First-principles data

monoclinic LiCoAsO4 (space group C2) by r²SCAN+U → formation enthalpy -1.69 eV atom⁻¹
orthorhombic AlOBr (space group Pmmn) by r²SCAN → formation enthalpy -2.35 eV atom⁻¹